Simulation summary

| Formula | Space group | Case | Theory | Remark | Result |
|---|---|---|---|---|---|
| Ir(111) with 0.25 ML of O in fcc hollows, (2×2) | - | band of the bend of CH bonded to two C and Ru (mixed with the C-C stretch of CH bonded to two C and Ru; the highest in wavenumber of 6 such; 2 modes per cell) at the reacting site after the step RuCp2 → Ru(C5H5)* + C5H5*, 1.0 nm² surface cell | r2SCAN+rVV10 | not checked against measurements; the product may have lower forms | IR intensity per cell with the field normal to the surface 0.2 km/mol |
| zinc blende ZnO with Li on 8.33% of the cation sites and compensating vacancies on 4.17% of the O sites | - | stress-free, one quasi-random Zn44Li4O46 cell | r2SCAN+rVV10 | - | average QTAIM atomic charge of Zn 1.27 e; average QTAIM atomic charge of Li 0.89 e; average QTAIM atomic charge of O -1.29 e |
| CoSi2 | Fm-3m | randomly distributed substitutional Ir on Co sites, 2.9 defects per 100 lattice sites, i.e. 9% of the Co sublattice | DFT (PBEsol) | - | density of states at the Fermi level 0.32 states/(eV atom) |
| a 6-atom Ni cluster on β-Si3N4(10-10) with 4.5 NH2 and 4.5 NH per nm² | - | lowest form found, unreacted with the surface | HSE06+D3(BJ)//r2SCAN+rVV10 | the same calculation in r2SCAN+rVV10 missed its lab check; may include a change of the surface itself; an atom lies within the surface; the program warned about an electronic state | average adatom–adatom binding energy per atom of the cluster, isolated-adatom reference (positive = attractive) 1.25 eV |
| gas-phase ion-pair formation e⁻ + SeMePh → SePh⁻ + CH3⁺ + e⁻ | - | - | B2GP-PLYP-D3(BJ)//ωB97X-D3(BJ) | not checked against measurements | thermodynamic threshold (T = 0 K) 10.01 eV |
| Co diffusion along the Σ7 (21-30)[0001] symmetric tilt grain boundary in hcp Ru | - | - | RPBE | the same calculation in r2SCAN missed its lab check; may depend on the cell's width | Em(Co_i) along [0001], interstitial or interstitialcy 1.43 eV; Em(Co_i) along [4-510], interstitial or interstitialcy 3.35 eV |
| zinc-blende GaAs | - | nitrogen–silicon complex (NAs–SiGa), charge 0, spin 1/2, about Cs symmetry, nucleus: Si with 1 N at 1.83 Å and 3 As at 2.45 to 2.46 Å, part of the defect and with the most spin | DD-PBE0 on HSE06 geometries | this charge is never the stable one; probably depends on the cell's size; the isotropic part lacks core polarization | A_iso(²⁹Si) -298 MHz; A_dip(²⁹Si) (A∥ = A_iso + 2A_dip) -1.76 MHz |
| W/o-Hf0.5Zr0.5O2/W stack in short circuit ((001)-oriented Pca2_1 film, (110)-oriented metal) | - | 8 cation planes thick, ordered alloy, bcc W strained to fit the film, single domain, polarization counted from cubic fluorite, with Ga in place of all the outermost cations and 1/2 O removed for each outermost cation at its top interface, at the top electrode | PBEsol with a finer k-mesh on r2SCAN+rVV10 geometries | the same calculation in r2SCAN+rVV10 missed its lab check; an interface reacted; includes any change in the interface's bonding | change in electron barrier height on polarisation reversal (pointing away from the electrode minus towards it) 0.92 eV |
| clean α-quartz SiO2(0001) terminated with Si–O–Si bridges | - | reaction BCl3 → BCl2* + Cl* (dissociative adsorption), cell area 1.44 nm² | r2SCAN+rVV10 | this method missed its lab check on barriers; another bond may react more easily; may be largely strain | reverse barrier 0.45 eV |
| [Zr(C2H3O2)(OH)(H2O)5]2+ cation in aqueous media | - | dodecahedral, singlet, ligand bound by 2 carboxyl O; ligand, in any protonation state: acetate | ωB97M-V/SMD//B3LYP-D4 with no outer waters | - | HOMO energy level (E_HOMO) -11.310 eV; LUMO energy level (E_LUMO, potentially a diffuse state) 0.389 eV; solvation energy from a continuum solvent model -898.5 kJ/mol; dipole moment (origin at the center of mass) 6.64 D |
| wurtzite GaN | P63mc | Li on Ga's site next to Zn on Ga's site, charge -1, spin 1, about Cs symmetry, nucleus: Ga with 4 N at 1.92 to 1.95 Å, 1.95 Å from the atom with the most spin | DD-PBE0 on HSE06 geometries | - | e²qQ/h for ⁶⁹Ga 12.6 MHz; net spin within the atom's Voronoi cell -0.004 electrons |
| substitutional Mn (Si site) at the (011) twin boundary of NiSi in the MnP structure | - | 1.51 solute atoms/nm² | r2SCAN + Landauer transport | this method missed its lab check on pure metals' clean boundaries; the solute hardly binds there; the solute's site lies off the boundary plane; what a magnetic solute adds depends strongly on the functional; may not be converged | RA_↑ 4.52 fΩ m²; spin-down specific resistance 4.49 fΩ m² |
| surface-hydroxylated m-ZrO2(-111) (4.5 OH_br/nm²) | - | surface O atom (bonded to 3 Zr, and to Hf of the adsorbate; 0.8 Å below the adsorbate-free surface's top heavy atom) beside intact adsorbed Hf(NEtMe)4, adsorption density 0.75 nm⁻² | PBEsol ΔSCF on r2SCAN+rVV10 geometries | its lab check passed, but had no case like this; at best metastable, as a reacted form is lower; a bond of the surface opens | O 1s core-level binding energy (CLBE, from the surface's pre-adsorption vacuum level, aligned to one measured peak) 534.52 eV; O 1s binding energy shift relative to the substrate peak -0.31 eV |
| a-Ga2O3 | - | H atom (of a hydroxyl; nearest O at 0.973 and 2.39 Å; its O has Ga at 1.90 Å (which has 5 O), Ga at 2.10 Å (6 O)) at interstitial H (charge +1; as a hydroxyl; nearest metals Ga at 2.3 Å, Ga at 2.6 Å, Ga at 2.7 Å, Ga at 2.7 Å and Ga at 2.9 Å) | DFT (r2SCAN) | such values missed their lab check, which had only other elements; a learned potential made the glass | ²H quadrupolar coupling constant (C_Q) 0.275 MHz; electric field gradient asymmetry parameter 0.07 |
| clean TiN(100) | - | reaction TaCl5 → TaCl4* + Cl* (dissociative adsorption), 1.16 nm² supercell | rev-vdW-DF2//r2SCAN+rVV10 | r2SCAN+rVV10 missed its lab check on barriers | activation energy with respect to the adsorbed reactant 1.03 eV; TS energy vs. separated reactants -3.05 eV; reverse barrier 0.97 eV |
| a free-standing (10-10) film of 5 cation layers cut from hexagonal (P-3m1) La2O3 | - | indexed on a 3.9 × 3.9 × 6.1 Å cell, bare | PBEsol on r2SCAN+rVV10 geometries | not checked against measurements | specific surface energy (mean of both faces) 1.39 J/m²; film energy relative to the bulk hexagonal (P-3m1) phase 414.1 meV per cation; magnitude of the vacuum-level step across the film 0.03 eV |